First-principles data

compound  symmetry  case  theory  remark  result  measured
Ge2N2O  Cm  Se substituting for Ge, 1 in 12  HSE06 hybrid DFT  -  energy of substitution 5.09 eV  -
Sc$_{2}$PbHfO$_{6}$  No. 146  Mn$_\text{Sc}$ center (site 2 of 2), 1 in 8  TM  doubtful: the run may have ended in a false, metastable or unconverged electronic or spin state  net spin magnetisation per cell 2 μ_B; highest spin magnetic moment among all atomic sites 1.865 μ_B  -
Mg$_{4}$Cu$_{5}$Zn  No. 123  (110) surface plane, 8.7 Å film  r2SCAN meta-GGA  -  calculated electronic band gap 0.00 eV  -
Si$_{8}$C$_{7}$Ge  No. 25  N$_\text{C}$ center (site 2 of 5), 1 in 14  r2SCAN+D3(BJ)-ATM  -  energy of substitution -0.04 eV  -
Ba3SrTaNbO9  P3m1  -  r2SCAN meta-GGA  -  ΔH$_{f}$ -3.27 eV/atom  -
La$_{5}$Zn$_{2}$Sn  No. 140  In$_\text{Zn}$ center, 1 in 8  WC  doubtful: it includes the strain energy of another functional's geometry  energy of substitution -0.49 eV  -
CuAuInAlTe$_{4}$  No. 82  -  HLE17  -  electron band mass 0.07 m_0  -
Ta$_{2}$O$_{5}$  No. 65  Gd$_\text{Ta}$ center, 1 in 12  DFT (PBEsol)  -  calculated largest energy gap near the Fermi level 2.208 eV; calculated ε(lowest unoccupied) − ε(highest occupied) 0.036 eV  undoped Ta2O5 (phase not stated): band gap = 3.9 eV